Computed values

1. Ba1 Mg2 Si2 (space group No. 139), r2SCAN-optimized geometry: LAK + Boltzmann transport with a constant mean free path (remark: the same calculation in r2SCAN missed its lab check) ordinary weak-field Hall coefficient at 295 K (negative if electron-like) (field along a) 56.9 ×10⁻¹⁰ m³/C, ordinary weak-field Hall coefficient at 295 K (negative if electron-like) (field along c) -20.5 ×10⁻¹⁰ m³/C, ordinary weak-field Hall coefficient at 295 K (negative if electron-like) (averaged over directions) 31.1 ×10⁻¹⁰ m³/C
2. α-Al₂O₃, Cr interstitial: DFT-HSE06 distance from the Cr atom to its nearest neighbour, O (charge +2) 1.98 Å, distance from the Cr atom to its nearest neighbour, O (charge +1) 2.04 Å, distance from the Cr atom to its nearest neighbour, O (charge 0) 2.10 Å
3. α-AlF₃ (space group No. 167), W at the Al position: r²SCAN with HSE06 band edges (remark: spin-orbit coupling matters here, and is left out; less sure for a partly filled d or f shell; the host's gap may be too narrow) transition level above valence band (+1/0) 5.51 eV, transition level below conduction band (+1/0) 5.01 eV
4. amorphous 3:1:1 indium-gallium-zinc oxide, O atom (bonded to 1 In, 1 Ga and 1 Zn; 1.50 Å from the defect) at interstitial H (charge -1; as a hydroxyl; nearest metals Zn at 2.5 Å, Ga at 2.5 Å, Zn at 2.5 Å, In at 2.6 Å and In at 2.8 Å): LAK on r²SCAN geometries (remark: such values missed their lab check; a learned potential made the glass; it may ionize in a larger cell; metals trap two of the electrons, and in HSE06 such forms are almost never as stable as charge +1; includes a lasting rearrangement of the glass) quadrupole coupling C_Q of ¹⁷O 3.88 MHz
5. amorphous 1:1:4 indium-gallium-zinc oxide, Ga atom (bonded to 4 O; 2.84 Å from the defect) at an O vacancy (charge +2; the missing O was bonded to 1 In, 1 Ga and 1 Zn; nearest metals In at 2.2 Å, Zn at 2.3 Å, Ga at 2.8 Å, Zn at 3.1 Å and Zn at 3.4 Å): DFT-r2SCAN (remark: not checked against measurements; a learned potential made the glass; without the cell's charged background, about 0.2 eV higher per unit of positive charge; with the core hole its sign may differ) initial-state Ga 1s binding-energy shift (relative to its element's mean in the defect-free film) 0.19 eV, initial-state Ga 1s binding-energy shift (relative to the same atom without the defect) 0.27 eV
6. Ru(0001) with a quarter monolayer of atomic oxygen adsorbed at hcp hollows in a (2×2) arrangement, C atom (bonded to 3 C and Ru; one of 3 alike) of intact adsorbed (2,4-dimethylpentadienyl)(ethylcyclopentadienyl)ruthenium, adsorbed at a surface density of 0.99 × 10¹⁴ per cm²: r²SCAN ΔSCF on r²SCAN+rVV10 geometries (remark: its lab check passed, but had no case like this) core-level C 1s binding energy (from the Fermi level, calibrated to one measured line) 285.33 eV
7. Mg1 O1 (space group No. 225), N interstitial, charge state -1: DFT-r2SCAN (remark: rough, as an atom is too loosely held to be harmonic) on-site force constant of N (softest direction) 14.1 eV/Å², on-site force constant of N (intermediate direction) 23.2 eV/Å², on-site force constant of N (stiffest direction) 38.2 eV/Å²
8. amorphous HfO₂ surface bearing 6.7 OH groups per nm², HfCl4 adsorbed on a full inhibitor layer of aniline (bound by aniline + OH* → C6H6N* + H2O; 4.2 per nm²), 1.19 nm² surface unit cell: transition-state theory on optB88-vdW//r²SCAN+rVV10 (remark: not checked against measurements; one patch of a glass that a learned potential made; with estimated vibrations) Arrhenius activation energy of molecular desorption (250 °C) 0.66 eV, log10 of the rate constant of molecular desorption in s⁻¹ (150 °C) 11.1, log10 of the rate constant of molecular desorption in s⁻¹ (250 °C) 12.6
9. Si₀.₅Ge₀.₅(100) 2×1 with a single H bonded to each dimer atom, etch step Cl2(g) → Cl (on a further Si) + Cl (on a further Si), with the surface's Ge-Si and Ge-Si parted (the first reaction of Cl2 near the Ge-Ge back bond of (*Ge)2(*SiH)GeH), surface unit cell of 1.22 nm²: HSE06-D3(BJ)//r²SCAN+rVV10 (remark: not checked against measurements; one random arrangement of the alloy) adsorption energy before reaction (negative if bound) -0.30 eV
10. bilayer of a-SiO₂ on top of a-InGaZnO₄, In atom (bonded to 5 O at 2.02 to 2.26 Å; 0.7 Å into the amorphous SiO2 from the interface) in a stack: DFT-HSE06 (remark: one small model of the interface) intrinsic-atomic-orbital (IAO) charge of In (ground state) 1.28 e
11. bare W(110), reaction [C5H4N]* + Hf(OtBu)4 → OtBu* + [C5H4N]Hf(OtBu)3* (Hf(OtBu)4 = tetrakis(tert-butoxo)hafnium) at a full inhibitor layer of pyridine (bound by pyridine → C5H4N* + ½ H2; 4.7 per nm²), 1.48 nm² cell: optB88-vdW//r²SCAN+rVV10 (remark: not checked against measurements; from a constrained structure, not a true saddle) transition-state energy (relative to the separated reactants) 7.25 eV, activation barrier (from the adsorbed state) 8.49 eV
12. freestanding ZrO₂ membrane with (001) faces and 6 cation layers, derived from the polar oIII polymorph (Pca2_1), polar axis along c, 1×2 cell of 53 Å² with 2 Al on Zr sites in the middle layers, 1 O vacancy, and 2 each of OH⁻ added on the positive face and H⁺ on the negative face: PBEsol on r²SCAN+rVV10 geometries (remark: not checked against measurements; the doped film is only metastable) solution energy (taking up corundum and giving off monoclinic ZrO2) 0.938 eV per Al